Computed values

With r2SCAN, we obtain for Tm₂O₂Se (space group I4/mmm) a density of 8.92 g/cm³ and an energy above competing phases of 44 meV/atom.
Calculations on CaSbO₂I (space group P2₁/m) with r²SCAN+rVV10 yield a volume of 21.8 Å³/atom.
Calculations on Cu₂ZrBr₆ (copper zirconium bromide) (space group R3̄) with r²SCAN+D4, averaged at 300 K yield a mean hole mass of 2.46 mₑ.
With r²SCAN+rVV10, we obtain for ordered Rb₀.₅Li₀.₅Cl (space group Cmcm) a volume of 26.0 Å³/atom.
Calculations on Ba₂Sr₂Tl intermetallic (space group I4/mmm) with r²SCAN, from the optical spectrum yield a plasma energy of the free electrons of 2.34 eV.
With PBEsol, we obtain for PtGaSi (platinum gallium silicide) (space group F4̄3m) a density of 9.79 g/cm³ and a states at Fermi level of 0.34 per eV per atom.
Calculations on BaIn6Sb2 (space group P4/mmm) with r2SCAN yield a volume of 30.0 Å³/atom.
With HSE06, we obtain for LiScS₂ (lithium scandium sulfide) (space group P3̄m1) a computed least direct gap of 3.46 eV.